DFT results

r²SCAN+rVV10 predicts that Ce$_2$KSe$_4$ (Imma, orthorhombic) has a mean Bader charge (K) of 0.80 e, a mean Bader charge (Ce) of 1.86 e and a mean Bader charge (Se) of -1.13 e.

r2SCAN meta-GGA gives Mg5Ga3 (Cmmm) a mean Bader charge (Mg) of 1.42 e and a mean Bader charge (Ga) of -2.37 e.